First-principles data

HZO [Pc], tungsten–vacancy complex (W_Hf–Va_O), polar orthorhombic phase, Hf and Zr in alternate (001) planes, charge +2, on the O site with 2 Hf at 2.13 to 2.25 Å and 2 Zr at 2.13 to 2.26 Å | DFT (r2SCAN) (remark: such values missed their lab check, which had only other elements; the ground state's spin is unsure) | zirconium 3d initial-state core-level shift (CLS) in binding energy with respect to the pristine crystal, for the one atom with the lower value among 2 inequivalent types 2.7 Å from the center of the defect: 0.18 eV | initial-state ΔE_B(Zr 3d) w.r.t. perfect crystal (one atom at r = 2.7 Å from defect center, higher-valued of 2 site types at this r): 0.32 eV
monoclinic ZrO2 [P21/c], La on Zr's site next to interstitial F, charge -2 | DFT (r2SCAN) (remark: such values missed their lab check, which had only other elements) | Zr 3d initial-state CLS (binding-energy scale, perfect-crystal reference) of one atom at a distance of 2.8 Å from the defect centre: -0.32 eV | Zr 3d initial-state CLS (binding-energy scale, perfect-crystal reference) of one atom at a distance of 3.2 Å from the defect centre: -0.14 eV